{"formula": "bare (100) face of TiN", "case": "reaction RuCp2 → C10H9Ru* + H* (by C-H scission, with the H going to the surface's N; RuCp2 = bis(cyclopentadienyl)ruthenium) at a full inhibitor layer of trimethoxy(propyl)silane (bound by Si(nPr)(OMe)3 → SiC5H13O2* + CH3O*; 1.7 per nm²), less one molecule per cell,, cell footprint 1.78 nm²", "xc": "r²SCAN+rVV10", "Bader net atomic charge of the reacting Ti at the saddle point [e]": 1.87, "Bader net atomic charge of the reacting N at the saddle point [e]": -1.74, "Bader net atomic charge of the reacting C at the saddle point [e]": -0.43, "Bader net atomic charge of the reacting H at the saddle point [e]": 0.36}